{"formula": "NiTiZr2", "sg": "P4mm", "xc": "r²SCAN", "heat of formation [eV atom⁻¹]": -0.15}
{"formula": "Fr2GeSe3", "sg": "C2/m", "xc": "r2SCAN+rVV10", "heat of formation [eV atom⁻¹]": -1.03}
{"formula": "Zn2Pt3Mg2", "sg": "C2/m", "xc": "r²SCAN", "heat of formation [eV atom⁻¹]": -0.66}
{"formula": "PdScGe", "sg": "P-62m", "xc": "r²SCAN", "heat of formation [eV atom⁻¹]": -0.97}
{"formula": "Zn2Ni5La2", "sg": "R-3m", "xc": "r²SCAN", "heat of formation [eV atom⁻¹]": -0.29}
{"formula": "Ga2InCa", "sg": "P4/mmm", "xc": "r²SCAN", "heat of formation [eV atom⁻¹]": -0.32}
{"formula": "Pt14CoV", "sg": "P4/mmm", "xc": "r²SCAN", "heat of formation [eV atom⁻¹]": -0.18}
{"formula": "Cm2SiCl2", "sg": "P-3m1", "xc": "r2SCAN+rVV10", "heat of formation [eV atom⁻¹]": -1.68}
{"formula": "La6C2NSe3", "sg": "C2/m", "xc": "r²SCAN", "heat of formation [eV atom⁻¹]": -1.47}
{"formula": "CrMo5", "sg": "Cmmm", "xc": "r²SCAN", "heat of formation [eV atom⁻¹]": 0.09}
{"formula": "Zn3Rh4Zr", "sg": "R-3m", "xc": "r²SCAN", "heat of formation [eV atom⁻¹]": -0.66}
{"formula": "ZrNp2Tl2Se6", "sg": "C2/m", "xc": "r2SCAN+rVV10", "heat of formation [eV atom⁻¹]": -1.40}